Compound; Symmetry; Theory; Energy relative to the zinc blende structure [meV/atom]
cadmium sulfide (CdS); P6̄m2; PBE+D3(BJ); 260.7